Calculated properties

At the HSE level, Mg₂TaN₃ (C2/c) shows a Ta–neighbour distance averaged over the 5 closest atoms of 2.033 Å.